Task: estimate the PBEsol + Boltzmann transport with a constant mean free path result for fluorite-type lanthanum dihydride (cell and coordinates from the r²SCAN meta-GGA) (remark: the same calculation in r2SCAN missed its lab check).
Answer: ordinary weak-field Hall coefficient at 295 K (negative if electron-like) -0.171 ×10⁻¹⁰ m³/C

Q: What does HSE06 on r2SCAN+rVV10 geometries give for Hf0.5Zr0.5O2 (polar orthorhombic, No. 29) doped with Y and Ta on 12.5% and 12.5% of the cation sites respectively (stress-free, single Hf12Zr12Y4Ta4O64 special quasirandom structure, lowest-barrier path found without constraints for polarization reversal in 32 formula units)?
A: The calculated band gap (at the transition state) is 5.48 eV.

Task: estimate the GGA-PBEsol result for the band of the antisymmetric Si-O stretch of O bonded to two Si (one mode per cell) at the reacting site after the step O-SiHCl2* + H2O → O-SiHCl(OH)* + HCl (earlier: SiHCl3 binds at O-H and loses Cl as HCl) on a-SiO2 surface at a coverage of 4.1 OH/nm² (A_cell = 1.5 nm²) (remark: one small patch, and a learned potential made the glass; the product may have lower forms).
Answer: mean length of the stretching bonds 1.629 Å

Q: What does B2GP-PLYP-D3(BJ)//ωB97X-D3(BJ) give for the gas-phase DEA pathway of HC3N with C2H⁻ as the ionic fragment and CN as the neutral fragment (parent molecule: cyanoacetylene) (remark: not checked against measurements)?
A: The thermochemical threshold energy at 0 K is 3.83 eV.

Task: estimate the ωB97M-V/C-PCM//B3LYP-D4 result for the rupture of the SiF-Si backbond by HF2⁻ in an aqueous medium at a dimer of Si(100) modeled as a Si9 cage with H termination (1 M etchant, 3 more waters treated explicitly, associative channel) (remark: this method missed its lab check; no saddle was found, so a constrained structure stands in for it; in ωB97M-V/SMD it lies below a neighboring minimum, so is no barrier from that side).
Answer: Gibbs energy of the second transition state relative to the separated reactants (Si-Si breaks, 25 °C) 56.6 kJ/mol

Task: estimate the r2SCAN+rVV10 result for wurtzite Al0.83Sc0.17N doped with 12.5% Gd on the cation sites (cell relaxed to zero stress, single Al34Sc8Gd6N48 SQS, all units switched together via the layered hexagonal phase).
Answer: spontaneous polarization (half the charge switched along c) 111.6 μC/cm², mean travel of the anions relative to the cations 1.099 Å and effective charge of an anion over its travel -3.00 e

Task: estimate the rev-vdW-DF2 result for the reaction Mo(NH)Br* → Mo(HBr)N* on Mo/N-terminated β-Mo2N(001) (remark: this method puts whole depositions too far uphill).
Answer: reaction energy (each species adsorbed separately) 2.38 eV

Q: What does PBEsol ΔSCF on r2SCAN+rVV10 geometries give for a surface Mg atom (bonded to 5 O; 2.2 Å below the adsorbate-free surface's top heavy atom) beside reacted SiMe3Cl (split into C3H9Si (on O) and Cl (on Mg)) on clean MgO(100) (areal coverage of 0.71 per square nanometer) (remark: its lab check passed, but had no case like this; other products may be lower)?
A: The core-level Mg 2p3/2 binding-energy shift (relative to the substrate's own line) is 0.49 eV.